DFT results

Compound & Space group & Case & Method & Remark & Result & experimental value \\
\hline
(110) Al2NiPt surface & Fm-3m, no. 225 & 4.2 Å thick film & MACE-MPA-0 (machine-learned potential) & - & surface formation energy 1.3 J m⁻² & - \\
AlGaIn4Sb6 & Pmm2, no. 25 & phosphorus at the antimony position (site 1 of 6), substitution level 1/12 & DFT-PBEsol & doubtful & DOS within ~0.4 eV of EF 0.407 states/eV per atom & - \\
IrRhNiAl3 & P3m1 & Hg substituting for Al (next to 3 Ir, 2 Ni and 3 Rh), 1 in 18 & PET-OMat-S (machine-learned potential) & - & substitution energy 3.0 eV & - \\
HfTaPd6 & P63/mmc & neutral Ta vacancy, 48-atom cell, from the pure elements & PET-OMAD-S (machine-learned potential) & - & defect formation enthalpy ΔHf 2.1 eV & - \\
Al2CuRh & Fm-3m, no. 225 & - & DFT (LDA) & - & DOS within ~0.4 eV of EF 0.372 states/eV per atom & - \\
CdBr2 & P63mc & - & r2SCAN+D4 & - & calculated direct gap Eg,dir 3.499 eV & CdBr2 (R-3m): band gap = 4.47 eV \\
MoZn2Zr3 & Cmmm, no. 65 & - & AM05 & - & DOS within ~0.4 eV of EF 0.775 states/eV per atom & - \\
GaTeY2 & R-3m, no. 166 & - & PET-OMAD-S (machine-learned potential) & - & GH 29.41 GPa; Young's modulus (Voigt–Reuss–Hill average) 76.24 GPa; elastic stiffness coefficient c11 96.81 GPa; elastic stiffness coefficient c12 38.01 GPa; elastic stiffness coefficient c13 48.85 GPa; elastic stiffness coefficient c33 97.04 GPa & - \\
BiCuSr & P-6m2, no. 187 & - & TM & doubtful: it includes the strain energy of another functional's geometry & ΔEf -0.5 eV per atom & - \\
CsNa2RbS2 & P4mm, no. 99 & lead at the sodium position, substitution level 1/8 & DFT (r2SCAN) & - & substitution energy 2.9 eV & - \\
Pd2TiZn & I4/mmm, no. 139 & niobium at the titanium position, substitution level 1/8 & r2SCAN+rVV10 & doubtful: the average over energy may be far from the value at the Fermi level itself, and can even change the other way & DOS within ~0.4 eV of EF 0.687 states/eV per atom & - \\
OsRuTe4 & P2/m, no. 10 & bismuth at the osmium position, substitution level 1/4 & BEEF-vdW & - & calculated HOMO-LUMO gap 0.000 eV & - \\
(010) HOSY surface & P2_1/m, no. 11 & 3.9 Å thick film & hybrid DFT (HSE06) & - & geometric slab thickness excluding atomic radii 4.104 Å; smallest interatomic separation 0.957 Å & - \\
(100) Mo2NbW surface & Immm, no. 71 & 9.5 Å thick film & PET-OMAD-S (machine-learned potential) & - & surface formation energy 3.6 J m⁻² & - \\
Ag6ClF3Mo2O7 & P3m1, no. 156 & neutral oxygen monovacancy (site 1 of 3), 38-atom cell, μi = μi(pure element) & DFT-PBEsol & - & defect formation enthalpy ΔHf 2.9 eV & - \\
(010) ordered Mg0.2Zn0.8O surface & Immm, no. 71 & 8.5 Å thick film & HISS & - & IP 6.3 eV & - \\